DFT results

Task: estimate the r2SCAN result for CeMg2Ga2 [P4/mmm, no. 123].
Answer: net spin moment 0.0 μB/atom